| crystal | symmetry | functional | shear modulus [GPa] | Young's modulus [GPa] | experiment |
|---|---|---|---|---|---|
| La4Ni3O8 | I4/mmm | r2SCAN+U | 60 | 159 | - |
| Cu2CoO4 | C2/m | r2SCAN+U | 73 | 188 | - |
| BaGeS3 | P21/c | r2SCAN | 15 | 39 | - |
| TiTa3 | Immm | r2SCAN | 46 | 126 | - |
| Bi3W2AsO12 | P1 | r2SCAN | 42 | 101 | - |
| MgBaTe₂ | Pnma | r2SCAN+rVV10 | 16 | 41 | - |
| Ti₂In₆O₁₃ | R3̄ | r2SCAN | 56 | 150 | - |
| MgHg2Cd2Te5 | R3m | r2SCAN+rVV10 | 13 | 36 | - |
| AlCa₃Sb₃ | Pnma | r2SCAN+rVV10 | 28 | 68 | shear modulus = 24.6 GPa (speed of sound) |
| Ti₅Si₂C₃ | R3̄m | r2SCAN | 142 | 340 | - |
| Co₃Ti₄ | R3̄ | r2SCAN | 69 | 180 | - |
| TmCu2Ge2 | I4/mmm | r2SCAN+rVV10 | 62 | 160 | - |